First-principles data

## SnGe3O8 (Pmmm), Bi substituting for Ge (site 3 of 3), 1 in 9
PBEsol results
calculated energy gap between occupied and unoccupied states: 0.000 eV

## Co2MoTi3Si3 (Amm2)
r2SCAN+rVV10 results
volume per atom: 13 Å^3/atom

## NbAgRb2S4 (Fddd), (010) facet, 16.9 Å film
PET-MAD-S 1.6 (machine-learned potential) results
surface energy per unit area: 0.3 J/m2

## TiNi5 (Cmmm), (010) surface, 21.1 Å film
MS-PBEl results
WF: 4.4 eV